Simulation summary

Sr2ZnSb2 (strontium zinc antimonide) in No. 72 was studied in DFT (PBE), where its volume equals 32 Å³ per atom.
UAuAl in Pnma was studied in DFT (r2SCAN), where its volume equals 21 Å³ per atom.